Within r2SCAN, orthorhombic Hf-Zr-Pt-Rh compound Hf2Zr4Pt3Rh3 (Pmmm, orthorhombic) (superlattice with 1/1 periodicity) is found to have an average distance between Pt and its 11 nearest neighbours of 2.944 Å.